DFT results

hexagonal SrMnC2O6 (P63/m, No. 176) by r2SCAN+U => cell volume per atom 12.2 Å³/atom